First-principles data

Q: What does PBEsol on HSE06 geometries give for a nickel interstitial defect in baddeleyite-type HfO2 (charge +1, spin 1/2, about Ci symmetry, nucleus: Hf with 7 O at 2.05 to 2.22 Å, 2.93 Å from the atom with the most spin, mean of 2 alike) (remark: hardly checked against measurements for such a metal; the isotropic part lacks core polarization)?
A: The ¹⁷⁷Hf Fermi contact hyperfine interaction is -2.41 MHz and the ¹⁷⁷Hf dipolar HFC A_dip (A∥ = A_iso + 2A_dip) is -0.09 MHz.